InAlN2 [No. 166] / HSE06@PBE / theoretical band gap 3.0 eV; vs experiment: Al0.5In0.5N (alloy, wurtzite, P63mc): optical gap = 2.56 eV (film, sputtered on sapphire, degenerate n-type 10^20-10^21 cm-3, Burstein-Moss shifted)
L12 FePt3 [No. 221] / GGA-PBE (remark: not the ground state) / lowest optical phonon at the zone centre (negative if imaginary) 102.2 cm⁻¹
iron(III) tantalate (FeTaO4) [No. 22] / PET-OMat-S (machine-learned potential) / elastic Debye temperature 393.4 K
Li2NiW2O8 [No. 2], -0.5% (010) biaxial strain / GGA-PBEsol / longest distance from Ni to its first shell of neighbours 2.113 Å / strain normal to the (010) plane 0.388 %
Sn3CGe2 [No. 156] / GGA-PBE / bulk modulus 56 GPa
MnCoNi6 [No. 123], +1.5% (001) biaxial strain / GGA-PBE / density of states within about 0.2 eV of the Fermi level 1.162 states/eV per atom / spin polarisation near the Fermi level -66.12 % / largest spin moment on one atom 3.341 μB / energy relative to the unstrained cell 3.759 meV/atom / mean in-plane stress, positive in tension 3.505 GPa
HfSnSeS3, sheet, +2% uniaxial strain along a shortest lattice vector, other dimensions held / GGA-PBE / electron affinity 6.4 eV
cubic barium titanium oxide, [001] axis strained uniaxially by -1% / GGA-PBE / mean electron mass 0.61 m_e; vs experiment: unstrained BaTiO3 (phase not stated): electron mass = 10 m_e (smallest effective mass, slightly oxygen-deficient)
PdPtGe2 [No. 99], relaxed from P4mm / r²SCAN / density of states at the Fermi level 0.150 states/eV per atom
In2GaSb3 [No. 44], [100] axis strained uniaxially by +3.6% / GGA-PBEsol / longest distance from Ga to its first shell of neighbours 2.724 Å / mean transverse strain -1.014 %
KInBr2 [P-3m1] / PET-MAD-S 1.6 (machine-learned potential) / elastic constant C44 11.37 GPa
GaBiO4 [P3121], -3% biaxial strain in the (0001) plane / SevenNet-l3i5+D3(BJ) (machine-learned potential) / energy relative to the unstrained cell 2.582 meV/atom / mean in-plane stress, positive in tension -0.894 GPa
In2SeS, isolated sheet / HSE / theoretical band gap 2.7 eV
La5Sn3 [No. 193] / GGA-PBEsol / energy of formation -0.7 eV/atom
MgI2, sheet, +1.6% uniaxial strain in its plane, at right angles to a shortest lattice vector / GGA-PBEsol / energy relative to the unstrained cell 1.062 meV/atom / uniaxial stress, positive in tension 0.444 N/m
WReS4 [No. 187] / rVV10 / volume 19 Å³/atom